At the RPBE on rescaled r2SCAN geometries level, interstitial F in Ta5N6 in P63/mcm (under 1 bar of F2, if no compound forms) (remark: not checked against measurements; the real crystal is probably full of vacancies, unlike this ideal one) shows a log10 of the fluorine solubility (atoms per host atom) at 100 °C of -10.6, a log10 of the fluorine solubility (atoms per host atom) at 400 °C of -8.0 and a log10 of the fluorine solubility (atoms per host atom) at 800 °C of -6.7.
At the PBEsol on rescaled r2SCAN geometries level, Fᵢ in tungsten semicarbide in P-31m (p(F₂) = 1 bar, compound formation neglected) (remark: not checked against measurements) shows a log10 of the fluorine solubility (atoms per host atom) at 100 °C of -10.3, a log10 of the fluorine solubility (atoms per host atom) at 400 °C of -7.6 and a log10 of the fluorine solubility (atoms per host atom) at 800 °C of -6.3.
According to PBEsol on rescaled r2SCAN geometries, Fᵢ in vanadium mononitride in P-6m2 (p(F₂) = 1 bar, compound formation neglected) (remark: not checked against measurements) has a log10 of the fluorine solubility (atoms per host atom) at 100 °C of -38.4, a log10 of the fluorine solubility (atoms per host atom) at 400 °C of -23.7 and a log10 of the fluorine solubility (atoms per host atom) at 800 °C of -16.8.
According to r2SCAN meta-GGA, F bound to a monovacancy in osmium in P6₃/mmc (vacancies in thermal equilibrium, HF and H₂ partial pressures of 1 bar each, neglecting compound formation) (remark: not checked against measurements) has a log10 of the fluorine solubility (atoms per host atom) at 100 °C of -81.4, a log10 of the fluorine solubility (atoms per host atom) at 400 °C of -47.0 and a log10 of the fluorine solubility (atoms per host atom) at 800 °C of -31.0.
According to r2SCAN meta-GGA, interstitial F in MoN in Pnma (under 1 bar each of HF and H2, if no compound forms) (remark: not checked against measurements; the defect's cell may have distorted, which slightly raises its energy) has a log10 of the fluorine solubility (atoms per host atom) at 100 °C of -62.8, a log10 of the fluorine solubility (atoms per host atom) at 400 °C of -37.2 and a log10 of the fluorine solubility (atoms per host atom) at 800 °C of -25.3.
According to PBEsol on rescaled r2SCAN geometries, Fᵢ in molybdenum phosphide in P-6m2 (HF/H₂ atmosphere at 1 bar per gas, in the absence of compound formation) (remark: not checked against measurements) has a log10 of the fluorine solubility (atoms per host atom) at 100 °C of -57.8, a log10 of the fluorine solubility (atoms per host atom) at 400 °C of -34.3 and a log10 of the fluorine solubility (atoms per host atom) at 800 °C of -23.4.
According to PBEsol on rescaled r2SCAN geometries, Fᵢ in tantalum nitride (Ta₄N₅) in I4/m (p(F₂) = 1 bar, compound formation neglected) (remark: not checked against measurements) has a log10 of the fluorine solubility (atoms per host atom) at 100 °C of -12.8, a log10 of the fluorine solubility (atoms per host atom) at 400 °C of -9.1 and a log10 of the fluorine solubility (atoms per host atom) at 800 °C of -7.3.
According to PBEsol on rescaled r2SCAN geometries, Fᵢ in titanium aluminum carbide (Ti₂AlC) in P6₃/mmc (HF/H₂ atmosphere at 1 bar per gas, in the absence of compound formation) (remark: not checked against measurements; beyond the dilute limit, so only a formal value) has a log10 of the fluorine solubility (atoms per host atom) at 100 °C of -1.3.
According to RPBE on rescaled r2SCAN geometries, Fᵢ in hafnium monocarbide in Fm-3m (F kicks out one C and occupies its site, F₂ partial pressure of 1 bar, neglecting compound formation) (remark: not checked against measurements) has a log10 of the fluorine solubility (atoms per host atom) at 100 °C of -11.6, a log10 of the fluorine solubility (atoms per host atom) at 400 °C of -7.8 and a log10 of the fluorine solubility (atoms per host atom) at 800 °C of -6.0.